First-principles data

Crystal, Symmetry, Theory, Result
SrFeNiP2, No. 119, r²SCAN, iron 3d occupation number per atom 6.9; normalized first moment of the occupied Fe 3d projected density of states about EF -2.72 eV; nickel 3d occupation number per atom 8.9; normalized first moment of the occupied Ni 3d projected density of states about EF -2.40 eV; phosphorus 3p occupation number per atom 4.1; normalized first moment of the occupied P 3p projected density of states about EF -4.02 eV
LaYAgZn, No. 216, r²SCAN, silver 4d occupation number per atom 9.7; normalized first moment of the occupied Ag 4d projected density of states about EF -5.15 eV; zinc 3d occupation number per atom 9.9; normalized first moment of the occupied Zn 3d projected density of states about EF -7.19 eV
K2MnSe2S, No. 2, r2SCAN+rVV10, potassium 3p occupation number per atom 6.0; VBM-referenced center of mass of the occupied K 3p partial DOS -13.39 eV; manganese 3d occupation number per atom 5.5; VBM-referenced center of mass of the occupied Mn 3d partial DOS -2.77 eV; selenium 4p occupation number per atom 4.9; VBM-referenced center of mass of the occupied Se 4p partial DOS -1.66 eV
W3Pt2N, P4132, r²SCAN, tungsten 5d occupation number per atom 4.8; normalized first moment of the occupied W 5d projected density of states about EF -3.48 eV; platinum 5d occupation number per atom 8.8; normalized first moment of the occupied Pt 5d projected density of states about EF -4.44 eV; nitrogen 2p occupation number per atom 4.1; normalized first moment of the occupied N 2p projected density of states about EF -6.71 eV